Crystal  Symmetry  System  Method  Remark  Result
N replacing one Si atom near the interface of the HfO<sub>2</sub>/Si(001) stack after H addition  -  distance from interface 2 8.2 Å, within Si, underside (001) face adjoining HfO<sub>2</sub>  hybrid DFT (HSE06)  one site in one model; the passivant doesn't stay bonded at the defect; not checked against measurements  energy released on trapping interstitial hydrogen from 7.9 Å inside the silicon (positive if bound, Fermi energy at the silicon valence band top) 1.09 eV; H binding energy referenced to an interstitial site 7.9 Å inside the Si (Fermi level at the center of the Si bandgap, positive if favorable) 2.03 eV; H binding energy referenced to an interstitial site 7.9 Å inside the Si (Fermi energy at the CBM of Si, positive if favorable) 1.77 eV
amorphous multicomponent oxide with In, Ga and Zn cations in a mole ratio of 2:1:3  -  O atom (bonded to 3 Zn; to 1 In and 3 Zn without the defect; 1.48 Å from the defect) at an O vacancy holding two H (charge +2; as one H on metal and a hydroxyl; the missing O was bonded to 3 In and 1 Zn; nearest metals In at 2.0 Å, Zn at 2.3 Å, In at 2.4 Å, In at 2.8 Å and Zn at 2.8 Å)  DFT (r2SCAN)  not checked against measurements; a learned potential made the glass; without the cell's charged background, about 0.2 eV higher per unit of positive charge; with the core hole its sign may differ  initial-state oxygen 1s core-electron binding energy minus its mean value in the film without defects 0.10 eV; initial-state O 1s core-level binding energy shift relative to the same atom in the defect-free structure -0.12 eV
clean bixbyite In<sub>2</sub>O<sub>3</sub>(111) surface  -  etch step *InCl2 + HCl(g) → *InCl2-Cl + H (on 1 O) (HCl splitting its H-Cl bond; once the site has reacted with 2 HCl), 1.78 nm² surface cell  HSE06-D3(BJ)//r2SCAN+rVV10  not checked against measurements; other bonds change too; the product isn't quite the equation's; the reference surface relaxed to a lower form  E<sub>a</sub> (reverse) 0.87 eV
interstitial N at the (011) twin boundary in MnP-type NiSi  -  most stable site, one solute atom per 0.66 nm²  DFT (r2SCAN)  -  atoms-in-molecules (AIM) charge of the N solute atom -2.28 e; Voronoi volume of the N solute 9.9 Å3
ferroelectric LiTaO3  R3c  Pb on Ta's site  r2SCAN with HSE06 band edges  a further charge may be stable; this method missed its lab check  lowest charge state that is stable -3 e
sinoite (disilicon dinitride oxide)  -  interstitial beryllium (Be<sub>i</sub>) diffusion, path: the lowest for long-range travel along one line, charge +2  DFT (r2SCAN)  not checked against measurements  activation barrier for hopping 0.95 eV
clean W(110)  -  C atom (bonded to H and 2 C, and to W of the surface; C-C 1.47 to 1.49 Å, C-surface W 2.11 Å) of intact adsorbed Mo(C6H6)2, θ = 0.88 nm⁻²  RPBE ΔSCF on r2SCAN+rVV10 geometries  not checked against measurements; partly dissociated, with a bond stretched by over 18%  core-level C 1s binding-energy shift (relative to C bonded to H, 2 C and Mo in gaseous Mo(C6H6)2, after adding the adsorbate-free surface's work function) -1.22 eV
hydroxylated monoclinic ZrO<sub>2</sub> (001) slab, 7.5 bridging OH per nm², 3.7 OH per nm² replaced by Cl  -  1.07 nm² surface cell  RPBE//r2SCAN+rVV10  -  vacuum-level shift ΔE<sub>vac</sub> from the unmodified surface, with the slab-interior potential as reference 0.87 eV